Calculated properties

compound & system & method & remark & result \\
\hline
near-interfacial V_O in an amorphous HfO$_{2}$/InGaZn$_{4}$O$_{7}$ bilayer, both layers amorphous & at a depth of 6.7 Å in amorphous InGaZn$_{4}$O$_{7}$ from interface 1 & hybrid DFT (HSE06) & one site in one model; one charge is only metastable; the glass itself may hold the carrier; a lower structure may be missing; this method missed its lab check & transition level above valence band of amorphous InGaZn4O7 (+2/0) 2.95 eV \\
interstitial H near the interface of amorphous Al2O3 on amorphous InGaZn4O7 & 3.9 Å into the amorphous Al2O3 from interface 1, bonded to 1 O at charge +1, bonded to 2 Al at charge -1 & DFT (r2SCAN) & one site in one model; a metastable level in HSE06; the same calculation in HSE06 missed its lab check & transition level above valence band of amorphous InGaZn4O7 (0/-1) 0.97 eV \\